| compound | case | theory | reacting Si–H bond distance at the saddle point [angstrom] | reacting Si–Ti bond distance at the saddle point [angstrom] | reacting H–Ti bond distance at the saddle point [angstrom] |
|---|---|---|---|---|---|
| bare TiN(100) | reaction SiH3(NSi2H6) → SiH2(NSi2H6)* + H* at a full inhibitor layer of aniline (bound by aniline → C6H6N* + ½ H2; 4.5 per nm²), 1.78 nm² cell | r2SCAN+rVV10 | 2.88 | 2.91 | 1.78 |